{"compound": "TlAlGeO4", "space_group": "Pna21", "method": "HSE", "calculated E_gap [eV]": 5.1}
{"compound": "InN", "space_group": "Pnma", "method": "r²SCAN", "calculated E_gap [eV]": 0.1, "experiment": "InN (phase not stated): band gap 0.7 eV (approximate, revised value)"}